Simulation summary

r2SCAN predicts that cleavage along a (111) plane doped with Cr at Cu sites in Cu (Fm-3m, No. 225) (Cr coverage 4.52 atoms nm⁻² or 1 per 4 primitive 1×1 cells, no net cell charge, cleavage through a 2.06 Å interlayer gap) (remark: this method missed its lab check) has a segregation energy per Cr atom from the bulk to the relaxed fracture surface (negative for an embrittler) of -0.08 eV and a relative change in relaxed work of separation with respect to the pure crystal of -1.8 %.